Crystal  Space group  System  Functional  Result
In2Cu3Pd3  Pmmm  Pb-on-In substitution, 1 out of 8  hybrid DFT (HSE06)  density of states within about 0.4 eV of the Fermi energy 0.277 states/eV per atom
Al3RuNb2  P6_3/mmc  -  hybrid DFT (HSE06)  VRH shear modulus G 98.31 GPa; E_VRH 250.0 GPa; single-crystal elastic constant C11 295.2 GPa; single-crystal elastic constant C12 108.9 GPa; single-crystal elastic constant C13 135.0 GPa; single-crystal elastic constant C33 295.1 GPa
ScInGaN3  Cc  neutral In vacancy, 36-atom cell  r²SCAN+rVV10  computed largest spacing between adjacent energy levels near the Fermi level 1.145 eV; computed gap between the highest occupied and lowest unoccupied levels 0.626 eV
AgScGe  P-6m2  (11-20)-oriented surface, d_slab = 10.8 Å  optPBE-vdW  electron work function 4.39 eV